Calculated properties

bare TiN(100), reaction Ru(EtCp)(dmpd) → Ru(dmpd)* + EtCp* (Ru(EtCp)(dmpd) = (2,4-dimethylpentadienyl)(ethylcyclopentadienyl)ruthenium) at a full inhibitor layer of butanethiol (bound by BuSH → C4H9S* + ½ H2; 5.6 per nm²), less one molecule per cell,, 1.78 nm² cell, gas at 10 Pa; transition-state theory on r²SCAN+rVV10 (remark: not checked against measurements; from a constrained structure, not a true saddle; its electronic state is in doubt; the reference layer relaxed to a lower form; with estimated vibrations); log10 of the prefactor of the reaction from the adsorbed state in s⁻¹ (250 °C): 13.9; log10 of the rate constant of the reaction from the adsorbed state in s⁻¹ (250 °C): -48.5
the aqueous conversion of [CrO2F2] (tetrahedral, singlet) to [CrO2F2(H2O)2] (octahedral, singlet), balanced by liquid water; LC-ωPBE-D3(BJ)/SMD//B3LYP-D4 with no outer waters (remark: not checked against measurements); standard Gibbs energy change at 25 °C: 25.7 kJ/mol
clean (110) facet of W, reaction HfCp(NMe2)3 → C11H22HfN3* + H* (by C-H scission; HfCp(NMe2)3 = (cyclopentadienyl)tris(dimethylamido)hafnium) at a full inhibitor layer of trimethylamine (bound by NMe3 → C3H8N* + ½ H2; 3.4 per nm²), less one molecule per cell,, 1.48 nm² cell; r²SCAN+rVV10; reacting C-H distance at the transition state: 1.49 Å; reacting H-W distance at the transition state: 1.89 Å; reacting C-W distance at the transition state: 2.35 Å
hydroxyl-covered (0001) plane of α-phase Al2O3 with 15.3 × 10¹⁴ bridging OH groups per cm², ordered monolayer of the aminosilane C12H29NSi (O-H* + R-SiMe2(NMe2) → O-SiMe2R* + HNMe2, R = octyl), 2.04 molecules per nm², 2 per cell; rev-vdW-DF2 (remark: this kind of calculation missed its lab check; such changes were mostly too negative); change in work function on coating (the step in the vacuum level, with no band bending): 0.60 eV
α-cristobalite SiO2(101) with 4.9 single silanols per nm², surface O atom (bonded to H and Si, and to Ga of the adsorbate; donating an H bond to O; 0.1 Å below the adsorbate-free surface's top heavy atom) beside the adsorbed product of the step O-H* + GaMe3 → O-GaMe2* + CH4, coverage 0.61 per nm²; r²SCAN ΔSCF on r²SCAN+rVV10 geometries (remark: its lab check passed, but had no case like this; the product may have lower forms); core-level O 1s binding energy (from the vacuum level of the adsorbate-free surface, calibrated to one measured line): 539.15 eV; core-level O 1s binding-energy shift (relative to the substrate's own line): 1.18 eV; initial-state part of the O 1s shift (relative to the substrate's own line): 1.02 eV; final-state (screening) part of the O 1s shift (relative to the substrate's own line): 0.16 eV
H-passivated Si(100)-2×1 with each dimer atom bonded to one H, TiI4 adsorbed, 1.18 nm² cell; transition-state theory on HSE06-D3(BJ)//r²SCAN+rVV10 (remark: not checked against measurements); log10 of the rate constant of molecular desorption in s⁻¹ (150 °C): 9.0; log10 of the rate constant of molecular desorption in s⁻¹ (250 °C): 10.6; log10 of the rate constant of molecular desorption in s⁻¹ (350 °C): 11.6; log10 of the rate constant of molecular desorption in s⁻¹ (450 °C): 12.4
otherwise H-covered Si(001)-2×1, reaction GeCl2(g) → GeCl2* (addition to dangling bonds; the Ge atom bridges the two sites) at the two atoms of one dimer (bare Ge and bare Ge), 2.36 nm² cell; r²SCAN+rVV10 (remark: not checked against measurements); reaction energy (from the separated reactants to the product): -1.58 eV
an isolated pair of neutral Sb and Os atoms, lowest electronic state found, relative to the separate atoms; scalar-relativistic LDA (remark: not checked against measurements; lacks spin-orbit coupling, which matters here); interaction energy (1.8 Å apart): 3.314 eV; interaction energy (2 Å apart): -2.498 eV; interaction energy (2.2 Å apart): -4.311 eV